formula; space group; theory; result
Rb2HgBe2Br6; P-1; r²SCAN+rVV10; "abs(CQ) for Hg 66.6 MHz; Hg NQR frequency ν_NQR (highest line) 35.3 MHz"
Ba2Pd4AuGe3; P-4m2; r²SCAN; "abs(CQ) for Au 154 MHz; Au NQR frequency ν_NQR (highest line) 76.8 MHz"